Computed values

1. Be2STe3Zn2 (#25): DFT-PBEsol effective mass of electrons 0.31 mₑ
2. BiClS2Zn (#12): DFT-HSE06 (remark: doubtful) effective mass of electrons 0.40 mₑ